Calculated properties

a-Si3N4 surface bearing 4.3 NH2 groups and 4.3 NH groups per nm², reaction MoOF4 → MoOF3* + F*, 1.16 nm² surface unit cell
functional: HSE06-D3(BJ)//r2SCAN+rVV10
remark: not checked against measurements; its edge-sharing tetrahedra may be unusually reactive; one patch of a glass that a learned potential made; other bonds change too; the slab has a lower form
E(adsorbed products) − E(separated reactants): -2.13 eV

alpha-phase Al2O3 with a clean exposed (0001) plane, ordered monolayer of the phosphonic acid C6H6F9O3P (R-PO(OH)2 → RPO3H* + H*, R = 1H,1H,2H,2H-perfluorohexyl, H* on a surface anion), grafting density 3.41 molecules/nm², 2 per simulation cell
functional: rev-vdW-DF2
remark: this kind of calculation missed its lab check; such tilts were far too large; protons moved, so the layer isn't quite the equation's product; includes a rearrangement of the surface
average angle between the molecular tails and the surface normal: 41 °

SiMeCl3 adsorbed on Ru(0001), with a full layer of H in fcc hollows, coverage 0.99 per nm², intact
functional: r2SCAN+rVV10
remark: not checked against measurements
ΔE_ads (negative means binding): -0.44 eV

TiBr4* + AlI3* -> AlBrI3* + TiBr3* on γ-TiAl(110) with Al termination
functional: harmonic transition-state theory on rev-vdW-DF2
remark: this method missed its lab check on barriers; no saddle, as the path falls straight to the products; a reactant or product has no intact minimum
log10 kb (s⁻¹ per site, unit coverages) at 300 °C: 3.5

amorphous SiO2 with 4.1×10¹⁴ OH/cm², (cyclopentadienyl)tris(dimethylamido)hafnium adsorbed on a full inhibitor layer of butanoic acid (bound by nPrCOOH + OH* → C4H7O2* + H2O; 3.4 per nm²), less one molecule per cell,, 1.45 nm² periodic slab, gas held at 10 Pa
functional: transition-state theory on rev-vdW-DF2//r2SCAN+rVV10
remark: not checked against measurements; one patch of a glass that a learned potential made; the slab has a lower form; with estimated vibrations
log10 θeq of the intact molecule at 250 °C, neglecting reactions: -5.5

Ir–hfac bond cleavage on Ir(111) (Ir(hfac)(CO)2* → Ir(CO)2* + hfac*), hfac: hexafluoroacetylacetonate
functional: harmonic transition-state theory on r2SCAN+rVV10//rev-vdW-DF2
remark: the same calculation in rev-vdW-DF2 missed its lab check on barriers; DFT didn't follow the whole path
log₁₀ of the forward rate constant kf (s⁻¹) at 200 °C: 4.6
log₁₀ of the forward rate constant kf (s⁻¹) at 300 °C: 6.1
log₁₀ of the forward rate constant kf (s⁻¹) at 400 °C: 7.2
log10 kb (s⁻¹ per site, unit coverages) at 300 °C: 6.1
log10 of the reactive sticking probability at 300 °C: 0.0

Mo substituting for Si at the coincidence interface of tetragonal MoSi2(110) with Ti-terminated TiN(111), one antisite in an interface area of 0.71 nm², surface-cell ratio 4:9, relative rotation 0.1°, mismatch accommodated in TiN (0.9%, 0.6%)
functional: PBEsol
remark: not checked against measurements; an idealized interface, with no sites tried inside the TiN
energy change on moving the solute from a substitutional site in bulk MoSi2 to the most stable segregation site: -2.30 eV

Si(100)-2×1:H, with a single H on every dimer atom, reaction Si3H8 → SiH(SiH3)2* + H* (opening one of the surface's Si-Si bonds), 1.18 nm² periodic slab, gas held at 10 Pa
functional: transition-state theory on r2SCAN+rVV10
remark: this method missed its lab check on sticking probabilities; with estimated vibrations
log10 of the frequency factor for reaction of the adsorbed molecule in s⁻¹ at 250 °C: 13.2
log10 of the first-order rate constant for reaction of the adsorbed species, in s⁻¹, at 250 °C: -8.9

an O vacancy near the interface of amorphous Al2O3 on amorphous SiO2, 1.2 Å into the amorphous Al2O3 from interface 1, total charge +2, reaction: H in the O vacancy + H on a nearby anion → the vacancy + H2
functional: r2SCAN + transition-state theory with a kT/h prefactor
remark: one path at one site in one model; an end point may not be fully relaxed; more than one step, with one saddle converged; not checked against measurements
zero-point-corrected log10 of the reverse reaction rate in s⁻¹ at 125 °C: 6.4
zero-point-corrected log10 of the reverse reaction rate in s⁻¹ at 400 °C: 9.3

wurtzite AlN (10-10) slab model (space group P63mc, 6 cation layers, no substrate), 2×1 slab, coverage of 3 H2O per 31 Å² on each face
functional: r2SCAN+rVV10
remark: not checked against measurements; some molecules are loosely bound and turn easily; sensitive to the arrangement of H; the k-mesh can miss a band edge
ionisation energy (mean of both faces): 5.37 eV
electron affinity averaged over both surfaces: 1.63 eV
calculated electronic band gap (counting any surface states): 3.74 eV

4H-carborundum, point defect Be_C, quasi-cubic C site, spin moment 3 μB in charge state +1 and 2 μB in charge state 0
functional: HISS
remark: one charge is never the lowest (negative U); the same atoms are lower as another defect; the spin is unsure; this method missed its lab check
(+/0) CTL above the VBM: 1.42 eV
(+/0) CTL below the CBM: 2.26 eV

the gas-phase addition MoO2F2 + HCl → MoO(OH)ClF2
functional: r2SCAN-D4//ωB97X-D3(BJ)
remark: not checked against measurements
enthalpy change from reactants to products at 298 K: -38.2 kJ/mol